| crystal | symmetry | system | theory | remark | ΔE_sub [eV] |
|---|---|---|---|---|---|
| orthorhombic BiRaO2I | Cmcm, #63 | substitutional Te on the I site, 1/8 substitution | r²SCAN+D4 | - | 2.52 |
| trigonal TaSi2 | P3_112, #151 | substitutional W on the Ta site, 1/9 substitution | PBEsol | - | 0.62 |
| monoclinic Al3In5As2Sb6 | Pm, #6 | substitutional Te on the Sb site (site 1 of 6), 1/12 substitution | HSE06 | doubtful | 0.36 |
| L21 Co2MnGe | - | substitutional Pt on the Ge site, 1/8 substitution | r2SCAN | - | 1.11 |
| hexagonal Nb3S4 | P6_3/m, #176 | substitutional Li on the Nb site, 1/12 substitution | r2SCAN | - | 0.29 |
| monoclinic Ga2In5As2Sb5 | Cm, #8 | substitutional Ge on the In site (site 3 of 5), 1/15 substitution | PBEsol | - | 0.68 |
| tetragonal SnTiZr2 | P4/mmm, #123 | substitutional Hf on the Zr site, 1/16 substitution | PBEsol | - | 0.18 |
| In2Ga5PAs6 | Cm | Ge substituting for As (site 1 of 6), 1 in 18 | optPBE-vdW | doubtful: it includes the strain energy of another functional's geometry | 0.97 |
| monoclinic Cd2Ba2As3 | C2/m, #12 | substitutional Cu on the Cd site (site 2 of 2), 1/12 substitution | r2SCAN | - | 0.91 |
| LaSAt | R-3m | As substituting for S, 1 in 8 | optB88-vdW | doubtful: it includes the strain energy of another functional's geometry | 3.37 |
| tetragonal Ni2ZrSi2 | I4/mmm, #139 | substitutional Zn on the Ni site, 1/10 substitution | mBEEF | doubtful: it includes the strain energy of another functional's geometry | 1.29 |
| rutile GeO2 | P42/mnm | Ru substituting for Ge, 1 in 16 | LDA | doubtful: it includes the strain energy of another functional's geometry | 2.52 |